Compound, Symmetry, Case, Method, Remark, Result
orthorhombic SnSi2O6, C222, "+2.4% biaxial strain in the (001) plane, other dimensions held", r2SCAN, -, strain energy 11.03 meV/atom; average of the two in-plane principal stresses (tension taken as positive) 4.848 GPa
monoclinic RhZn2Ga, P21/m, +1% biaxial strain in the (001) plane, PET-MAD-S 1.6 (machine-learned potential), -, strain energy 1.948 meV/atom; average of the two in-plane principal stresses (tension taken as positive) 2.211 GPa
orthorhombic Ti2Ru7, Fmmm, +0.5% uniaxial strain along [001], CHGNet 0.3.0 (machine-learned potential), -, strain energy 0.181 meV/atom; stress along the uniaxial loading direction (positive for tension) 0.807 GPa
rhombohedral BaIn2O4, R-3m, +5.4% shear strain between [1-100] and [11-20], PET-OMAD-S+D3(BJ) (machine-learned potential), -, strain energy 2.365 meV/atom; stress in shear 0.862 GPa
orthorhombic MnPb4, Fmmm, -2% biaxial strain in the (001) plane, CHGNet 0.3.0 (machine-learned potential), not the ground state, strain energy 3.414 meV/atom; average of the two in-plane principal stresses (tension taken as positive) -0.980 GPa
rhombohedral NaInO2, R-3m, -2.4% uniaxial strain along [1-100], PBEsol, -, strain energy 4.324 meV/atom; stress along the uniaxial loading direction (positive for tension) -4.663 GPa
Fe8Co3Pt2Ni3, Amm2, -1.6% biaxial strain in the (100) plane, PET-OMat-S (machine-learned potential), -, strain energy 5.697 meV/atom; average of the two in-plane principal stresses (tension taken as positive) -4.763 GPa
monoclinic Nb8Co4SnSb3, Cm, "-3.6% biaxial strain in the (100) plane, other dimensions held", MACE-MPA-0 (machine-learned potential), -, strain energy 60.16 meV/atom; average of the two in-plane principal stresses (tension taken as positive) -17.18 GPa
trigonal CsPdO6Br, P312, +0.75% biaxial strain in the (11-20) plane, r2SCAN, -, strain energy 0.401 meV/atom; average of the two in-plane principal stresses (tension taken as positive) 0.745 GPa
TiO2(B), C2/m, -1% uniaxial strain along [100], CHGNet 0.3.0 (machine-learned potential), -, strain energy 0.525 meV/atom; stress along the uniaxial loading direction (positive for tension) -1.361 GPa
tetragonal Rb2CoF4, I4/mmm, -2% uniaxial strain along [110], r2SCAN, doubtful, strain energy 1.651 meV/atom
LiH4PCO3, P21/c, -1.2% uniaxial strain along [010], r2SCAN+D3(BJ), -, strain energy 0.178 meV/atom; stress along the uniaxial loading direction (positive for tension) -0.447 GPa